A (11-20)-oriented surface of alpha-FeF3 (terminated by 2 F, with F beneath) was studied in r2SCAN+U, where its displacement of surface fluorine atoms away from the middle of the slab equals 0.37 Å. Within r²SCAN, a (011)-oriented surface of monoclinic Sr2InIrO6 [#14] (terminated by a half-occupied layer of In, with O beneath) is found to have a displacement of surface indium atoms away from the middle of the slab of 0.07 Å. Within r²SCAN, a (110)-oriented surface of half-Heusler ZrRhBi (ZrRhBi-terminated, with ZrRhBi beneath) is found to have a displacement of surface zirconium atoms away from the middle of the slab of -0.18 Å, a displacement of surface rhodium atoms away from the middle of the slab of -0.19 Å and a displacement of surface bismuth atoms away from the middle of the slab of 0.26 Å. The (101) surface of C5H10N7NaO2 [P-1] (ending in H (out of NaH) over O (out of H2O), 2 H (out of H2O), N, CN, Na (out of NaH) and N) was studied in r2SCAN+rVV10, where its displacement of surface hydrogen atoms away from the middle of the slab equals -0.15 Å. Within r²SCAN, a (001)-oriented surface of monoclinic La3Ni4Al2 [#12] (La-terminated, with Ni beneath) is found to have a displacement of surface lanthanum atoms away from the middle of the slab of 0.07 Å. A (110)-oriented surface of rock-salt ZrN [#225] (ZrN-terminated, with ZrN beneath) was studied in r²SCAN, where its displacement of surface zirconium atoms away from the middle of the slab equals -0.13 Å and its displacement of surface nitrogen atoms away from the middle of the slab equals -0.11 Å. A (010)-oriented surface of monoclinic NaCaMn2(HPO4)2(PO4) [#15] (terminated by a half-occupied layer of H4O4, with Na beneath) was studied in r2SCAN+U, where its displacement of surface hydrogen atoms away from the middle of the slab equals -0.06 Å and its displacement of surface oxygen atoms away from the middle of the slab equals -0.02 Å. A (10-10)-oriented surface of trigonal Ti2Co3Ga [#164] (TiCo2Ga-terminated, with Ti2Co2 beneath) was studied in r²SCAN, where its displacement of surface cobalt atoms away from the middle of the slab equals -0.12 Å, its displacement of surface gallium atoms away from the middle of the slab equals -0.10 Å and its displacement of surface titanium atoms away from the middle of the slab equals -0.05 Å. A (001)-oriented surface of triclinic BaBi6O4(PO4)4 [#2] (Bi-terminated, with O beneath) was studied in r²SCAN, where its displacement of surface bismuth atoms away from the middle of the slab equals -0.31 Å. A (10-10)-oriented surface of hexagonal La3AgSiS7 [#173] (terminated by a half-occupied layer of Ag, with S beneath) was studied in r²SCAN, where its displacement of surface silver atoms away from the middle of the slab equals -0.15 Å. Within r²SCAN, the (001) surface of GdRhSi [Pnma] (ending in half a plane of Si over half a plane of Rh, half a plane of Rh, half a plane of Si and Gd) is found to have a displacement of surface silicon atoms away from the middle of the slab of -0.32 Å. A (102)-oriented surface of tetragonal EuBi2O4Br [#123] (O-terminated, with O and Bi beneath) was studied in r²SCAN, where its displacement of surface oxygen atoms away from the middle of the slab equals -0.27 Å.